First-principles data

At the PBEsol level, ordered Al0.5Ga0.5N [R-3m] shows an energy relative to the P-3m1 ordering of 6.707 meV per atom.

According to HISS, ZrSi3S8 [P2/m] (remark: doubtful: it includes the strain energy of another functional's geometry) has an energy relative to the P-3m1 ordering of -18.75 meV per atom.